Calculated properties

CsKTl2Pb2 [P4mm] was studied in HISS, where its VRH shear modulus G equals 7.78 GPa, its E_Hill equals 19.62 GPa, its elastic stiffness coefficient c11 equals 34.40 GPa, its elastic stiffness coefficient c12 equals 15.45 GPa, its elastic stiffness coefficient c13 equals 7.35 GPa and its elastic stiffness coefficient c33 equals 12.99 GPa.

CeSH [P63/mmc] (in the unit cell of CeSeH) was studied in WC, where its net magnetic moment μ equals 0.33 μB/atom.

As2CuO4 [P4/ncc] was studied in DFT (LDA) (remark: not the ground state; doubtful: it includes the strain energy of another functional's geometry), where its heat of formation equals -1.25 eV per atom.

Within PET-OMAD-S+D3(BJ) (machine-learned potential), Cd3STe2 [Imm2] (-2% biaxial strain in the (001) plane) (remark: without LO-TO splitting) is found to have a highest-frequency Γ mode without LO–TO splitting of 282 cm-1.

Pt2Cu3 [R-3m] (ε_biax = +2.4% in the (0001) plane) was studied in DFT-HSE06, where its DOS near EF (about ±0.2 eV) equals 0.296 states/eV per atom, its E(ε) − E(0) equals 17.69 meV per atom and its direction-averaged in-plane stress σip (positive for tension) equals 7.871 GPa.

Within DFT-PBEsol, SiO2 (silicon(IV) oxide) [P21/c] (ε_biax = -1.5% in the (100) plane) is found to have a static dielectric constant ε0 of 4.1. When unstrained SiO2 (amorphous, quartz glass) is measured, the static permittivity is 3.8.

Within HSE03, CoIr3Sb4Te4 [R3] (ε_biax = -2.4% in the (0001) plane) is found to have a calculated energy band gap of 0.84 eV.

Within DFT-HSE06, MgGaAlSe2Te2 [P1] is found to have a calculated energy band gap of 2.58 eV.

Within DFT-PBEsol, TaTiZnGa [I-4m2] is found to have an intrinsic resistivity at 300 K of 21.2 μΩ·cm.

Pt2PdAl [Fmmm] was studied in BLYP (remark: doubtful: it includes the strain energy of another functional's geometry), where its heat of formation equals -0.64 eV per atom.

Within DFT-r2SCAN, AgBaIrH6 [F-43m] is found to have a me* of 0.66 m₀.

Within TM, Bi2Te3-type In2Te3 [R-3m] (+4.5% uniaxial strain along [11-20]) is found to have a DOS near EF (about ±0.2 eV) of 0.270 states/eV per atom.